Computed values

1. strontium iron fluoride SrFeF4 (space group C2/c): HSE06 calculated minimum vertical gap between the valence and conduction bands 3.92 eV